DFT results

OSiO adsorbed on the Co/Si termination of CoSi(100) by r²SCAN+rVV10//rev-vdW-DF2 (remark: the same calculation in rev-vdW-DF2 missed its lab check; the slab's lower magnetic state isn't used) → formation energy w.r.t. H2O(g) + SiH4(g) + H2(g) -2.38 eV
cubic rocksalt (B1) ZnO with 8.33% strontium substitution on the cation sublattice, unstressed, disorder represented by a single Zn44Sr4O48 quasirandom cell by r²SCAN (remark: not checked against measurements) → cell parameter a 4.371 Å